a free-standing (001) slab of monoclinic (P21/c) ZrO2 with 6 cation layers (with 2 H2O taken up on each face per 27 Å² cell) was studied in r2SCAN on r2SCAN+rVV10 geometries (remark: not checked against measurements; sensitive to the arrangement of H), where its absolute difference in E_vac between the top and bottom surfaces equals 0.01 eV.

a free-standing (011) film of 8 cation layers cut from monoclinic (P21/c) HfO2 (with 1 NH3 taken up on each face per 37 Å² cell) was studied in r2SCAN on r2SCAN+rVV10 geometries (remark: not checked against measurements; sensitive to the arrangement of H), where its absolute difference in E_vac between the top and bottom surfaces equals 0.01 eV.